DFT results

crystal, space group, theory, atomic volume [A^3/atom]
Ti2CO, I41/amd, DFT (r2SCAN), 10.0
Ba2Pt4SnSb3, P-4m2, DFT (r2SCAN), 24.2
rhombohedral Bi1 Mg2 N1, No. 166, DFT (r2SCAN), 17.6
tetragonal Cu2 Ge2 Y1, No. 129, DFT (r2SCAN), 16.8